tetragonal N$_{8}$Sc$_{6}$SnZn in P$\bar{4}$2m, Y$_\text{Sc}$ defect (site 2 of 3), 1 of 12 replaced
functional: PET-MAD-S 1.6 (machine-learned potential)
substitution energy: 0.57 eV

tetragonal Ge$_{2}$Hf$_{3}$ in P4/mbm, vanadium-for-Ge substitution, 1 of 12 replaced
functional: hybrid DFT (HSE06)
substitution energy: 2.77 eV